Computed values

Task: estimate the SOGGA11 result for triclinic Ta2Pt3S2Se8 (P-1, No. 2).
Answer: density of states within about 0.4 eV of the Fermi energy 0.303 states/eV per atom

Q: What does PBEsol give for indium at the palladium position (In(Pd)) in hexagonal VPd3 (P6_3/mmc, No. 194) (substitution level 1/18)?
A: The density of states within about 0.4 eV of the Fermi energy is 0.969 states/eV per atom, the DOS spin polarization near E_F is 48.24 %, the total magnetization of the cell is 7.322 μB and the maximum atom-resolved spin moment is 1.199 μB.

Q: What does HISS give for δ-Pd2Al3?
A: The density of states within about 0.4 eV of the Fermi energy is 0.190 states/eV per atom.

Task: estimate the SCAN+rVV10 result for orthorhombic TaVNi6 (Pmm2, No. 25).
Answer: density of states within about 0.4 eV of the Fermi energy 0.719 states/eV per atom

Q: What does r²SCAN+SOC give for a neutral missing germanium atom (VGe) (site 2 of 7) in rhombohedral Ge7Si4C3 (R3m, No. 160) (supercell size: 42 atoms)?
A: The density of states within about 0.4 eV of the Fermi energy is 0.121 states/eV per atom.

Task: estimate the PBEsol result for zirconium at the scandium position (ZrSc) (6-fold site) in monoclinic Sc2CoSiGe (C2/m, No. 12) (substitution level 1/12).
Answer: density of states within about 0.4 eV of the Fermi energy 0.650 states/eV per atom

Q: What does HISS give for Na substituting for Zr in 1T-ZrTe2 (P-3m1) (1 in 9)?
A: The density of states within about 0.4 eV of the Fermi energy is 0.281 states/eV per atom.

Q: What does HSE06 give for bismuth at the tungsten position (BiW) in orthorhombic WP2 (substitution level 1/12)?
A: The density of states within about 0.4 eV of the Fermi energy is 0.159 states/eV per atom.